First-principles data

Crystal; Space group; Case; Theory; Remark; Result
hexagonal LaPdGa; P-6m2; -; HSE; -; "density of states within about 0.2 eV of the Fermi energy 0.607 states/eV per atom; ⟨vF⟩ 5.583 10⁵ m/s"
Mg2Zn4S5Te; P3; -; LDA; -; E_form -1.00 eV per atom
Na2PtI6; R-3; -3% uniaxial strain along [11-20]; HSE06+D3(BJ); -; atomic volume 32.3 Å3/atom
trigonal RbSrRhF6; P312; -; GGA-PBEsol; doubtful; CBM effective mass 4.08 m_0
orthorhombic zirconium digermanide; Fddd; constrained to the TaGe2 lattice; PET-OMAD-S (machine-learned potential); -; frequency of the lowest Γ-point optical mode (negative values denote imaginary frequencies) 119.3 cm-1
orthorhombic ordered ZnS0.4Se0.6; Imm2; -; PET-MAD-S 1.6 (machine-learned potential); -; frequency of the lowest Γ-point optical mode (negative values denote imaginary frequencies) 56.88 cm-1
trigonal ordered AlP0.5Sb0.5; P3m1; uniaxial strain ∥ [11-20]: -3%; TM; -; "strain energy Es 6.985 meV atom⁻¹; uniaxial stress (tension positive) -3.119 GPa"
LaCo2SiGe; I4mm; -; mBEEF; doubtful: it includes the strain energy of another functional's geometry; E_form -0.63 eV per atom
InGaSe2I2; Cm; +1.5% biaxial strain in the (010) plane, other dimensions held; r2SCAN+D3(BJ); -; "strain energy Es 1.376 meV atom⁻¹; average in-plane normal stress (+ tensile, − compressive) 0.406 GPa"
MgZn2SeTe2; P3m1; +3.6% uniaxial strain along [0001]; r²SCAN; -; avg. transverse strain εT -0.871 %
Cs2AgCl7; I4/mmm; -; GGA-PBEsol; -; E_form -1.06 eV per atom
IrSbP; P21/c; -; BEEF-vdW; -; E_form -0.51 eV per atom